Computed values

r2SCAN run on Ag in the Σ7 (0001) twist grain boundary of HCP Ru, Ru substitutional site, 1.1 Å off the boundary plane, 1 solute/1.33 nm² (remark: this method missed its lab check) finished: segregation energy from a substitutional site in bulk Ru (negative if bound) = -0.63 eV